{"compound": "olivine-type Mg2SnS4", "system": "Cr on the Sn site", "method": "r2SCAN with HSE06 band edges", "unpaired electrons (charge +2)": 0.00, "unpaired electrons (charge +1)": 1, "unpaired electrons (charge 0)": 2, "unpaired electrons (charge -1)": 3, "unpaired electrons (charge -2)": 4, "unpaired electrons (charge -4)": 4}
{"compound": "monoclinic Li4InAsO6", "space_group": "C2", "system": "Tm on the In site, optimal growth conditions for forming the defect", "method": "r2SCAN with HSE06 band edges", "remark": "further charges may be stable", "formation energy with Fermi level in mid gap [eV]": 0.45}
{"compound": "chalcopyrite ZnSnN2", "space_group": "I-42d", "system": "Sb on Sn's site, in equilibrium with the phases into which the crystal would decompose", "method": "r2SCAN with HSE06 band edges", "formation energy with Fermi level at valence band top (charge +1) [eV]": -0.53, "formation energy with Fermi level at valence band top (charge 0) [eV]": 0.64}
{"compound": "trigonal Mg2SiO4", "space_group": "P-3m1", "system": "H interstitial", "method": "DD-RSH-CAM", "transition level above valence band (+1/-1) [eV]": 6.61, "transition level below conduction band (+1/-1) [eV]": 2.50}
{"compound": "monoclinic BaW2TeO9", "space_group": "P21", "system": "O self-interstitial", "method": "r2SCAN with HSE06 band edges", "remark": "further charges may be stable", "transition level above valence band (+3/+1) [eV]": 1.01, "transition level below conduction band (+3/+1) [eV]": 3.60, "transition level above valence band (+1/0) [eV]": 1.23, "transition level below conduction band (+1/0) [eV]": 3.39, "transition level above valence band (0/-2) [eV]": 2.69, "transition level below conduction band (0/-2) [eV]": 1.92}
{"compound": "cubic PtSbSe", "space_group": "P213", "system": "(110) surface, top layer Se, then Pt2SbSe", "method": "r²SCAN", "work function [eV]": 5.1}
{"compound": "tetragonal Ti-Ni-Rh compound Ti2Ni9Rh", "space_group": "P4/mmm", "system": "neutral vacancy on the Ni sublattice, Ni-rich chemical potential, lattice site 1c, frac. coords. [0.5, 0.5, 0]", "method": "r²SCAN", "formation energy [eV]": 1.5}
{"compound": "UCo2P2", "space_group": "P4/nmm", "system": "(001) surface, ending in half a plane of P over Co", "method": "r²SCAN", "outer atoms move out from slab middle (P) [Å]": -0.26}
{"compound": "(V0.75Ga0.25)2O3", "space_group": "C2/c", "system": "randomly mixed alloy", "method": "r2SCAN+U", "mean nearest neighbour distances (V–O) [Å]": 2.03, "mean nearest neighbour distances (Ga–O) [Å]": 2.01}
{"compound": "CaAg2F12", "space_group": "P-4m2", "method": "HSE06", "calculated layer band gap [eV]": 3.22}
{"compound": "orthorhombic yttrium aluminum oxide (Y3AlO6)", "space_group": "Cmc21", "system": "(110) surface, top layer O, then Y, O and Al", "method": "r²SCAN", "outer atoms move out from slab middle (O) [Å]": -0.21}
{"compound": "sapphire (Al2O3)", "system": "pair made of the H interstitial and Ge on the Al site", "method": "r²SCAN", "binding energy (positive if they attract) (Ge_Al(+1) + H_i(+1) → Ge_Al–H_i(+2)) [eV]": -0.43, "binding energy (positive if they attract) (Ge_Al(+1) + H_i(-1) → Ge_Al–H_i(0)) [eV]": 1.45, "binding energy (positive if they attract) (Ge_Al(0) + H_i(-1) → Ge_Al–H_i(-1)) [eV]": 1.60, "binding energy (positive if they attract) (Ge_Al(-1) + H_i(-1) → Ge_Al–H_i(-2)) [eV]": 0.82}
{"compound": "tetragonal barium gold sulfide (BaAu2S2)", "space_group": "I41/amd", "system": "(103) surface, top layer half a layer of Au, then S, from the bulk band edges", "method": "HSE06", "ionization energy [eV]": 5.3}
{"compound": "rhombohedral sodium rhenium chloride (Na2ReCl6)", "space_group": "R-3", "method": "r2SCAN+rVV10", "exfoliation energy [meV/Å²]": 11.1, "exfoliation energy [meV/atom]": 48, "layer ionisation energy [eV]": 7.00}
{"compound": "Zn2GeSiN4", "space_group": "I-4", "system": "Zn migration by the vacancy mechanism, charge: 2, path: the easiest", "method": "r2SCAN on a learned potential's paths", "migration barrier [eV]": 1.26}
{"compound": "ZnInPS", "space_group": "R3m", "system": "Zn vacancy", "method": "DD-RSH-CAM", "transition level above valence band (-1/-2) [eV]": 0.78, "transition level below conduction band (-1/-2) [eV]": 1.17}
{"compound": "MoS2", "space_group": "R3m", "method": "HSE06", "calculated layer band gap [eV]": 2.14}
{"compound": "TaW7", "space_group": "P4/mmm", "system": "(101) surface, ending in half a plane of TaW over 2 W", "method": "r²SCAN", "outer atoms move out from slab middle (W) [Å]": -0.32, "outer atoms move out from slab middle (Ta) [Å]": -0.23}
{"compound": "SmPdAl", "space_group": "Pnma", "system": "(001) surface, ending in Sm over Pd", "method": "r²SCAN", "work function [eV]": 3.1}
{"compound": "Sr2MgWO6", "space_group": "I4/m", "system": "(001) surface, ending in half a plane of Sr2O2 over MgWO4, from the bulk band edges", "method": "HSE06", "electron affinity [eV]": 0.4}
{"compound": "D019 WIr3", "system": "(10-11) surface, top layer WIr, then 2 Ir", "method": "r²SCAN", "surface energy [J/m2]": 3.4}
{"compound": "NaPrO2", "space_group": "I41/amd", "system": "self-trapped hole", "method": "r²SCAN", "trapping energy [eV]": 0.35}
{"compound": "bcc Mo", "system": "B interstitial migration", "method": "r²SCAN", "migration barrier (in all three dimensions) [eV]": 1.29}
{"compound": "cubic copper tantalum niobium selenide (Cu6TaNbSe8)", "space_group": "F-43m", "system": "N on the Se site, Wyckoff position 16e (0.12, 0.12, 0.12), at the chemical potential limit most favorable to the defect", "method": "r2SCAN with HSE06 band edges", "remark": "further charges may be stable", "formation energy with Fermi level at valence band top (charge -1) [eV]": 3.33}